[HSE06] zinc-blende AlP (F-43m): calculated smallest direct gap = 4.20 eV; vs measured: smallest direct gap = 3.62 eV (zincblende, 300 K, excitonic gap, photoluminescence)
[r²SCAN] pseudobrookite-type TiGa2O5: crystal elongation from the Wulff construction = 1.17, ECS flatness = 1.11, fractional area of the dominant set of symmetry-equivalent faces on the Wulff polyhedron = 56 %, area-weighted mean surface energy from the Wulff construction = 0.96 J/m2, formation energy of a 5 nm nanoparticle = -2.418 eV atom⁻¹, sphericity Ψ of the equilibrium particle shape = 0.867
[r²SCAN] rhombohedral NiSi64 (R-3m), interstitial F (remark: may include the filling of a band, with the framework broken): E_b of one added F atom = 1.67 eV
[r²SCAN] M6C-type Fe3W3C, (111) slab: non-dissociative H2 adsorption energy with the r2SCAN functional = -0.50 eV
[r²SCAN] orthorhombic Ta3Zr2Ge4 (Pnma): mass density = 10.78 g/cm³, energy relative to competing phases = -52 meV per atom, cohesive energy = 6.32 eV atom⁻¹, total density of states (TDOS) at E_F = 0.40 per eV per atom
[r²SCAN] hexagonal HfSc (P-6m2), (20-23) slab: E_surf = 1.6 J/m2
[r²SCAN] Zr4CuC2N (R-3m): mass density = 6.82 g/cm³, energy relative to competing phases = 90 meV per atom, cohesive energy = 6.84 eV atom⁻¹, total density of states (TDOS) at E_F = 0.51 per eV per atom
[r²SCAN] orthorhombic CuTi3N (Cmcm), (130) slab: E_surf = 2.1 J/m2
[r²SCAN] hexagonal AlTa4C3 (P6_3/mmc), interstitial N: E_b of one added N atom = 1.89 eV, change in cell volume induced by one extra nitrogen atom = 1.8 Å³, ΔM_tot of the cell on adding one N atom = 0.00 μB
[r²SCAN] cubic Al30MgN32Po (P-43m), spin polarization neglected: formation enthalpy = -1.4 eV atom⁻¹
[r2SCAN+rVV10] orthorhombic Al4PbCaO8 (Imm2): conduction-band effective mass = 1.64 m₀
[PBEsol] orthorhombic Pd9Si2 (Pnma): mass density = 10.74 g/cm³, energy relative to competing phases = -7 meV per atom, total density of states (TDOS) at E_F = 0.46 per eV per atom; vs measured: density = 10.65 g/cm³ (orthorhombic, calculated from X-ray cell)